According to rev-vdW-DF2, Mo substituting for one Si atom at a depth of 0.4 Å in Sc-terminated ScSi(010) (axes c < a < b) (remark: run without spin, though it may be magnetic) has a height of Mo relative to the top atomic plane of the clean surface of -0.23 Å, a Δr(Mo) relative to the lattice site of 0.17 Å, a shortest Mo–Si distance of 2.54 Å, a shortest Mo–Sc distance of 2.65 Å, an atoms-in-molecules (AIM) charge of molybdenum of -1.27 e and a maximum atomic displacement d_max in the host of 0.09 Å.
At the harmonic transition-state theory on RPBE//rev-vdW-DF2 level, the bond scission of adsorbed NH₂NH that gives NHNH* and H* on rhodium (211) shows a log10 of the forward rate coefficient in s⁻¹ at 200 °C of 3.0, a log10 of the forward rate coefficient in s⁻¹ at 300 °C of 4.8, a log10 of the forward rate coefficient in s⁻¹ at 400 °C of 6.1 and a log10 of the backward rate constant in site⁻¹ s⁻¹ at 300 °C and unit coverages of 3.7.